At the LDA level, a bilayer of SnSSe (S-Sn-Se from the bottom) on SnS2 in AbC CbA stacking (sites lettered from the bottom, anions in capitals, strained to a common lattice) (remark: not checked against measurements) shows a relative energy ΔE (reference: AbC AcB stacking) of 81.89 meV per unit cell, an interlayer gap Δz between the interfacial atomic planes of 3.659 Å and an electrostatic potential difference (vacuum above minus vacuum below) of 287.9 mV.